Calculated properties

amorphous gallium zinc oxide with an atomic Ga:Zn ratio of 5:1, O atom (of a hydroxyl; neighbours Ga at 1.93 Å (which has 5 O), Ga at 2.11 Å (4 O); H at 0.968 Å; 0.97 Å from the defect) at interstitial H (charge -1; as a hydroxyl; nearest metals Ga at 2.4 Å, Ga at 2.6 Å, Zn at 2.7 Å, Ga at 3.0 Å and Ga at 3.2 Å)
functional: HSE06 on r2SCAN geometries
remark: such values missed their lab check; a learned potential made the glass; metals trap two of the electrons; includes a lasting rearrangement of the glass
quadrupole coupling C_Q of ¹⁷O: 7.70 MHz
field-gradient asymmetry η: 0.73